Computed values

Within EAM (force field), Au2Pt3 [R-3m] is found to have a lowest zone-centre optic mode frequency (negative when imaginary) of 38.53 1/cm.

Within HSE06, Br2F4Rb2Se [I4/mmm] is found to have a calculated largest energy gap near the Fermi level of 2.791 eV and a calculated occupied-unoccupied gap of 2.791 eV.

Within HISS, Sb_{Te} in GeSc2Te [R-3m] (1 out of 7) is found to have a N(E) within ~0.4 eV of EF of 0.147 states/eV per atom.

Within PET-OMat-S (machine-learned potential), Bi2LaPd [P4/nmm] is found to have a lowest zone-centre optic mode frequency (negative when imaginary) of -26.13 1/cm.

V_{Zn}^{0} (site 1 of 3) in Pt6Zn5Zr [C2/m] (36-atom cell, μi = μi(pure element)) was studied in BEEF-vdW (remark: doubtful: it includes the strain energy of another functional's geometry), where its energy of formation equals 0.9 eV.

Within vdW-DF-cx, Li6AsPS2Se6 [Cm] is found to have a directional harmonic mean hole mass ⟨1/mh*⟩⁻¹ of 1.131 m_0.

Within r2SCAN, the (010) surface plane of NiS4Zr2 [Cm] (film 5.5 angstroms in thickness) is found to have a surface energy σ of 1.1 J m⁻².

Within vdW-DF-C09, CNSc4 [P2/m] is found to have a N(E) within ~0.4 eV of EF of 0.797 states/eV per atom.

Within MEAM (force field), Ni3V2 [Cmcm] is found to have a shear modulus (VRH average) of 94.88 GPa, a Young's modulus (Voigt–Reuss–Hill average) of 246.6 GPa, a Poisson's ratio (Voigt–Reuss–Hill average) of 0.300, a polycrystalline P-wave velocity of 6.689 km/s, a shear sound speed (polycrystalline) of 3.578 km/s and a θD from the mean sound velocity of 513.3 K.

The (100) surface plane of CuGaPt2 [I4/mmm] (film 4.0 angstroms in thickness) was studied in r2SCAN (remark: doubtful), where its N(E) within ~0.2 eV of EF equals 0.475 states/eV per atom.

Sn_{Cr} in cubic Laves phase Cr2Nb (1 out of 16) was studied in r2SCAN-L (remark: doubtful: it includes the strain energy of another functional's geometry), where its substitution energy E_sub equals 0.5 eV.

N_{O} in AlO6Sr2Zr [I4/mmm] (1 out of 18) was studied in r2SCAN, where its substitution energy E_sub equals 5.2 eV.

The (001) surface of Zr4CuSe4S4 [F-43m] (10.4 Å film) was studied in LDA, where its work function Φ equals 4.9 eV.

AuCuPt2 [P63/mmc] was studied in HSEsol, where its N(E) within ~0.2 eV of EF equals 0.353 states/eV per atom.

Within HSE06, the (11-20) surface plane of NiPt3 [R-3m] (film 4.1 angstroms in thickness) (remark: doubtful: it includes the strain energy of another functional's geometry) is found to have a surface energy σ of 2.1 J m⁻².

Within optB88-vdW, AlRuZr [Cmcm] (remark: doubtful: it includes the strain energy of another functional's geometry) is found to have a ΔEf of -0.6 eV atom⁻¹.

Within r2SCAN, the (100) surface plane of IrO3Sr2 [Immm] (film 7.3 angstroms in thickness) is found to have a surface energy σ of 1.2 J m⁻².

The (10-11) surface of Ta7Ni6 [R-3m] (4.2 Å film) was studied in HSE06, where its N(E) within ~0.2 eV of EF equals 0.660 states/eV per atom.

The (100) surface plane of ordered In0.5Al0.5Se [P-1] (film 4.9 angstroms in thickness) was studied in HSE06, where its IP equals 5.5 eV.

A thin film exposing the (100) face of BaGe3Pd (~9 Å thick, outermost Pd replaced by Ni) was studied in PBEsol, where its avg. NN distance rNN equals 2.626 Å, its separation of the outermost nuclei along the surface normal equals 6.952 Å and its nearest-neighbour separation between a substitutional atom and the host film equals 2.279 Å.

Sc3RuGa3Ge2 [P31m] was studied in r2SCAN, where its N(E) within ~0.4 eV of EF equals 0.268 states/eV per atom.

In_{Sr} (9-fold site) in BFN2Sr2 [Pnma] (1 out of 16) was studied in DD-RSH-CAM, where its net μ_spin per cell equals 1 μ_B and its max. atomic spin moment ms equals 0.362 μ_B.

The (100) surface plane of AgAlGa2La [I-4m2] (film 4.3 angstroms in thickness) was studied in PBEsol, where its N(E) within ~0.2 eV of EF equals 0.621 states/eV per atom.

Within HSE06, V_{Ba}^{0} in Ba2O6TaTi [Fm-3m] (40-atom supercell) is found to have a N(E) within ~0.4 eV of EF of 0.168 states/eV per atom.